Calculated properties

| Crystal | Space group | System | Functional | Remark | Result |
|---|---|---|---|---|---|
| Ti2Pt2Cu2InAl | P-4m2 | - | DFT (LDA) | - | N(E) within ~0.2 eV of EF 0.439 states/eV per atom |
| SrLa2Se3 | P-3m1 | - | DFT-PBEsol | - | N(E) within ~0.2 eV of EF 0.446 states/eV per atom; polycrystalline shear modulus in the Voigt-Reuss-Hill approximation 33.69 GPa; Young's modulus E in the Hill approximation 85.89 GPa; second-order elastic constant C11 106.0 GPa; second-order elastic constant C12 34.87 GPa; second-order elastic constant C13 49.63 GPa |
| Ti2AlSiGe | Imm2 | with the lattice vectors of Hf2AlSiGe | DFT-PBEsol | - | N(E) within ~0.2 eV of EF 0.677 states/eV per atom |
| SrCaPt2Ga4 | Amm2 | - | DFT-PBEsol | - | N(E) within ~0.2 eV of EF 0.434 states/eV per atom; polycrystalline shear modulus in the Voigt-Reuss-Hill approximation 31.98 GPa; Young's modulus E in the Hill approximation 82.00 GPa; ν (Hill average) 0.282; vL (polycrystal) 3.563 km/s; vt (polycrystal) 1.964 km/s |
| Ta2W3CN4 | P-6m2 | - | DFT (LDA) | - | N(E) within ~0.2 eV of EF 0.418 states/eV per atom |
| ZrNiCu | I4mm | - | DFT (r2SCAN) | - | N(E) within ~0.2 eV of EF 0.414 states/eV per atom; mean carrier speed at the Fermi energy 4.716 10⁵ m/s |
| B2 VRu | Pm-3m | +1.5% biaxial strain in the (110) plane | hybrid DFT (HSE06) | - | N(E) within ~0.2 eV of EF 1.147 states/eV per atom; mean carrier speed at the Fermi energy 4.062 10⁵ m/s; energy difference ΔE with respect to the unstrained lattice 3.311 meV per atom; mean biaxial stress (tension positive) 3.837 GPa |
| CaAl2GaSi | I4mm | on the lattice of BaAl2GaSi | r2SCAN+SOC | - | N(E) within ~0.2 eV of EF 0.365 states/eV per atom |
| Ba2TiMnSe6 | P-3m1 | under biaxial strain of +0.75% in the (0001) plane | hybrid DFT (HSE06) | not the ground state | N(E) within ~0.2 eV of EF 0.113 states/eV per atom; spin polarisation near the Fermi level 87.05 %; maximum local spin moment 3.700 μB; energy difference ΔE with respect to the unstrained lattice 0.662 meV per atom; mean biaxial stress (tension positive) 0.622 GPa |
| MgScPdCu | F-43m | - | BEEF-vdW | - | N(E) within ~0.2 eV of EF 0.711 states/eV per atom; mean carrier speed at the Fermi energy 5.198 10⁵ m/s |
| Ca2Sn3Al | Cm | on the lattice of Ca2Ga3Al | BEEF-vdW | - | N(E) within ~0.2 eV of EF 0.457 states/eV per atom |
| YAlGe | P-62m | - | DFT (r2SCAN) | - | N(E) within ~0.2 eV of EF 0.314 states/eV per atom |
| YRuSi | P-6m2 | - | DFT (r2SCAN) | - | N(E) within ~0.2 eV of EF 0.712 states/eV per atom; mean carrier speed at the Fermi energy 3.935 10⁵ m/s; Drude plasma energy ħω_p averaged over directions 4.550 eV; basal-plane Drude plasma energy ħω_p 4.851 eV; ωp ∥ c 3.880 eV; ⟨ρλ⟩ (orientational average) 12.48 10⁻¹⁶ Ω m² |
| VGa | Cmcm | - | DFT (r2SCAN) | - | N(E) within ~0.2 eV of EF 0.470 states/eV per atom; mean carrier speed at the Fermi energy 2.973 10⁵ m/s |
| Ba2Sb | Fm-3m | on the lattice of Ba2As | rSCAN | - | N(E) within ~0.2 eV of EF 0.671 states/eV per atom; mean carrier speed at the Fermi energy 3.726 10⁵ m/s |
| SrAu2Si2 | I4/mmm | - | hybrid DFT (HSE06) | - | N(E) within ~0.2 eV of EF 0.259 states/eV per atom |